DFT results

Task: estimate the DFT-r2SCAN result for LiLaCe2N4 (space group Cmcm).
Answer: a-axis hole effective mass 0.81 m₀, hole effective mass along the b axis 1.0 m₀ and c-axis hole effective mass 2.8 m₀

Q: What does DFT-r2SCAN give for LaCo2Ga2B (lanthanum cobalt gallium boride) (space group P4/mmm)?
A: The magnetic moment at the La site is 0.04 μB, the magnetic moment at the Co site is 0.91 μB and the magnetic moment at the B site is -0.04 μB.

Task: estimate the r2SCAN+rVV10 result for Ba8As5At (space group I-4).
Answer: main component Vzz of the EFG tensor at At 7.40 ×10²¹ V/m² and EFG asymmetry parameter η at the At site 0.00

Q: What does DFT-r2SCAN give for intermetallic Zr2Pd9Sn (space group P4/mmm)?
A: The DOS at the Fermi level is 0.17 per eV per atom.

Task: estimate the DFT-r2SCAN result for PdPtF6 (palladium platinum fluoride) (space group R-3).
Answer: Pd 4d PDOS per atom integrated over occupied states 8.2, DOS-weighted average of E − E_VBM over occupied Pd 4d states -1.73 eV, Pt 5d PDOS per atom integrated over occupied states 7.4, DOS-weighted average of E − E_VBM over occupied Pt 5d states -3.62 eV, F 2p PDOS per atom integrated over occupied states 5.5 and DOS-weighted average of E − E_VBM over occupied F 2p states -4.15 eV

Q: What does DFT-r2SCAN give for intermetallic Fe2CoPt (space group P4/mmm)?
A: The volume-normalized absorption cross section of a small nanosphere in water (400–700 nm) is 11 μm²/μm³ and the volume-normalized absorption cross section of a small nanosphere in water (700–1350 nm) is 3.2 μm²/μm³.

Task: estimate the DFT-r2SCAN result for intermetallic CaNi2Cu4 (space group I4/mmm).
Answer: bandwidth of hyperbolic dispersion 0.00 eV and interband ε2 averaged over 800–2500 nm 43

Q: What does DFT-HSE06 give for intermetallic NbCo4Ir (space group F-43m)?
A: The calculated VBM–CBM gap is 0.00 eV.

Q: What does r2SCAN+U give for MgFe3Cr8O16 (magnesium iron chromium oxide) (space group P-4m2)?
A: The net spin moment is 0.00 μB per atom.

Task: estimate the DFT-r2SCAN result for IrAsSe (space group P213).
Answer: Ir 5d PDOS per atom integrated over occupied states 7.9, DOS-weighted average of E − E_VBM over occupied Ir 5d states -2.43 eV, As 4s PDOS per atom integrated over occupied states 1.7, DOS-weighted average of E − E_VBM over occupied As 4s states -10.71 eV, As 4p PDOS per atom integrated over occupied states 3.3 and DOS-weighted average of E − E_VBM over occupied As 4p states -3.44 eV

Task: estimate the r2SCAN+rVV10 result for Tl2CuAuCl6 (thallium copper gold chloride) (space group I4/mmm).
Answer: DOS-weighted average of E − E_VBM over occupied Au 5d states -4.28 eV, Cl 3p PDOS per atom integrated over occupied states 5.4 and DOS-weighted average of E − E_VBM over occupied Cl 3p states -3.24 eV

Task: estimate the DFT-r2SCAN result for Ca3MoO6 (calcium molybdenum oxide) (space group C2/m).
Answer: hole mass mh at 21 degrees from [101] 5.8 m₀, hole mass mh at 13 degrees from [10−1] 6.5 m₀ and hole effective mass along the b axis 9.2 m₀

Task: estimate the DFT-r2SCAN result for intermetallic ScV2Pd9 (space group P4/mmm).
Answer: volumetric mass density 10.2 g/cc

Task: estimate the DFT-r2SCAN result for InP3O9 (space group Cc).
Answer: elastic constant C46 3.1 GPa

Task: estimate the DFT-r2SCAN result for intermetallic Sc5Rh6Sn (space group Immm).
Answer: DOS at the Fermi level 0.43 per eV per atom

Task: estimate the DFT-r2SCAN result for intermetallic Pd4Au3Zn (space group I4/mmm).
Answer: shear elastic modulus 25.0 GPa, Young's modulus 71.3 GPa, transverse contraction ratio 0.42, volumetric mass density 14.3 g/cc, bulk modulus B 143 GPa and universal anisotropy index (5G_V/GR + KV/KR − 6) 28